Calculations on the reaction O-H* + Ru(chd)(CO)3 → O-Ru(CO)3(chd·H)* (Ru(chd)(CO)3 = tricarbonyl(1,3-cyclohexadiene)ruthenium) at a full inhibitor layer of butylphosphonic acid (bound by BuPO3H2 + OH* → PC4H10O3* + H2O; 3.4 per nm²), less one molecule per cell, on a-SiO2 with a surface OH coverage of 4.1 per nm² (1.45 nm² cell, gas at 10 Pa) with transition-state theory on r2SCAN+rVV10 (remark: not checked against measurements; one patch of a glass that a learned potential made; the slab has a lower form; with estimated vibrations) yield a log10 of the pre-exponential factor for the reaction from the adsorbed state in s⁻¹ at 250 °C of 12.5 and a log k (base 10, k in s⁻¹) for the surface reaction from the adsorbed state at 250 °C of -12.3. With rev-vdW-DF2, we obtain for Sc(C2H5)Cl2 on Al/Sc-terminated Al3Sc(111) a r(C–C) within the adsorbate of 1.53 Å and a max. Sc-Cl bond length (adsorbate) of 2.56 Å.